Simulation summary

According to optB88-vdW//rev-vdW-DF2, MoCl₄(a) → MoCl₃(a) + Cl(a) on the Mo(110) surface with a preadsorbed chlorine density of 8.0 atoms/nm² (1.12 nm² of surface per periodic cell) (remark: the same calculation in rev-vdW-DF2 missed its lab check on clean surfaces' barriers; the barrier may be far too high, as the path may not begin at the reactant's lowest pose; any barrier to entering the layer is left out) has an E_TS − E(gas-phase reactant) of -0.01 eV.

According to r²SCAN+rVV10//rev-vdW-DF2, the elementary step H₂O* → OH* + H* on O-covered Ru(101̄5) with 13.3 preadsorbed O atoms per nm² (1.35 nm² of surface per periodic cell) (remark: the same calculation in rev-vdW-DF2 missed its lab check on clean surfaces' barriers; the barrier may be too high, as the path starts above the reactants' lowest state; the layer rearranges into a higher form than its reference, and a lower one may exist; the search may have missed a lower arrangement of the layer) has an E_TS − E(gas-phase reactant) of 1.40 eV and a ΔE_TS relative to the clean surface (gas-phase reference for both) of 1.86 eV.